Calculated properties

Crystal	Symmetry	Functional	a-axis lattice constant [Å]	Unit-cell edge length c [Å]	Theoretical density [g/cm^3]	Mean nearest-neighbour (NN) spacing [Å]
MnFe3Ni4	I4/mmm	DFT-PBE	5.084	7.109	8.265	2.528